DFT (r2SCAN) predicts that alpha-W2C [P-3m1] (+1.6% biaxial strain in the (0001) plane, other dimensions held) has an average DOS within approximately ±0.2 eV of the Fermi level of 0.453 states/eV per atom, an average electron speed at the Fermi level of 7.034 10⁵ m/s, an energy difference ΔE with respect to the unstrained lattice of 13.51 meV per atom and a mean in-plane stress σ∥ (positive = tensile) of 10.39 GPa.